Simulation summary

Compound, Space group, System, Theory, Refractive index at 589 nm (for photon energies below the direct gap), Δn at 589 nm (for hν < direct Eg)
tetragonal Ba3SiO5, #140, "gap: HSE06, wavelength: 589, thickness: 500", "r²SCAN with independent particles and HSE06's gap, at 589 nm", 1.87, 0.009